DFT results

DFT (LDA) gives omeiite (OsAs2) (+0.5% (010) biaxial strain) (remark: without LO-TO splitting) a highest zone-center phonon frequency of 322 cm⁻¹.
PET-OMat-S (machine-learned potential) gives Mg2TlIn (space group F-43m) a formation energy of 0.03 eV per atom.
BLYP predicts that HfTiMo2 (space group P2/m) (3 GPa) has a volume of 17.5 Å³ per atom.
MACE-MPA-0 (machine-learned potential) gives LiAuTe (space group Fddd) a shear modulus (Hill average) of 7.12 GPa, a Young's modulus (Hill average) of 19.59 GPa, a Poisson's ratio (Hill average) of 0.376, a longitudinal speed of sound in a polycrystal of 2.287 km/s, a transverse speed of sound in a polycrystal of 1.020 km/s and an elastic Debye temperature of 114.5 K.
MACE-MPA-0 (machine-learned potential) gives Rb8SnGeS8 (space group F-43m) (+1.5% [001] uniaxial strain, lateral dimensions fixed) an energy relative to the unstrained cell of 0.453 meV/atom and a uniaxial stress, positive in tension of 0.265 GPa.
DFT-r2SCAN predicts that tin carbide (space group P63mc) has a computed band gap of 1.10 eV.
DFT-r2SCAN predicts that Cr3Co3Ir2 (space group P-6m2) (+1.6% (0001) biaxial strain) has a density of states within about 0.2 eV of the Fermi level of 1.042 states/eV per atom, an energy relative to the unstrained cell of 11.06 meV/atom and a mean in-plane stress, positive in tension of 9.042 GPa.
DFT-r2SCAN gives CrPAs (space group C2/m) (+3% shear strain between [010] and [001]) a density of states within about 0.2 eV of the Fermi level of 0.199 states/eV per atom.
DFT-PBE predicts that SnSi5C6 (space group Cm) has a hole mass (harmonic mean over directions) of 0.542 m_e.
When MnFeGe (P63/mmc) is measured, a = 4.104, c = 5.223 Å (MnGeNi type, hexagonal). DFT-PBEsol predicts that MnFeGe (space group P63/mmc) has a lattice constant a of 4.054 Å, a lattice constant c of 4.970 Å, a density of 8.610 g/cm³ and a mean distance to the nearest neighbour of 2.389 Å.
SevenNet-0 (machine-learned potential) predicts that Pb2NbZrO6 (space group P4/mmm) has a volume of 14.4 Å³ per atom.
DFT-PBEsol gives MgTiAgTl (space group F-43m) (constrained to the MgHfAgTl lattice) a density of states at the Fermi level of 0.816 states/eV per atom, a mean Fermi velocity of 2.213 10⁵ m/s, a spin polarisation near the Fermi level of 56.08 % and a largest spin moment on one atom of 0.357 μB.
GFN1-xTB (tight binding) gives wurtzite gallium nitride (space group P63mc) (+2% biaxial strain parallel to (0001), zero out-of-plane strain) an energy relative to the unstrained cell of 7.385 meV/atom and a mean in-plane stress, positive in tension of 4.317 GPa.
DFT-PBEsol gives PdAu3 (space group P-6m2) (remark: doubtful) a mean distance from the Au site to its 12 nearest neighbours of 2.862 Å.
PET-OMat-S (machine-learned potential) predicts that TiMoCoAl (space group F-43m) has a lowest optical phonon at the zone centre (negative if imaginary) of 108.0 cm⁻¹.
PET-MAD-S 1.6 (machine-learned potential) gives Hf3Nb3Al2C4 (space group P-3m1) (uniaxially strained by -1.5% along [0001]) an energy relative to the unstrained cell of 2.800 meV/atom and a uniaxial stress, positive in tension of -4.242 GPa.